compound, case, functional, remark, nuclear quadrupole coupling constant C_Q of ¹⁷O [MHz], quadrupolar asymmetry parameter ηQ
amorphous InGaZnO4 cooled from the melt at 3 K/ps, "O atom (of a hydroxyl; neighbours Zn at 1.99 Å (which has 4 O), Zn at 2.07 Å (4 O), Zn at 2.08 Å (5 O); H at 0.988 Å; 0.99 Å from the defect) at interstitial H (charge -1; as a hydroxyl; nearest metals Zn at 2.3 Å, Zn at 2.6 Å, Zn at 2.6 Å, In at 2.7 Å and Zn at 2.9 Å)", HSE06 on r²SCAN geometries, "such values missed their lab check; a learned potential made the glass; metals trap two of the electrons, and in HSE06 such forms are almost never as stable as charge +1; includes a lasting rearrangement of the glass", -4.91, 0.84